Computed values

Crystal; Functional; Stark shift of the band gap [meV]
H|Si1Ge1|H at −1.5% strain with 24.5×10¹² holes per cm²; r²SCAN; -66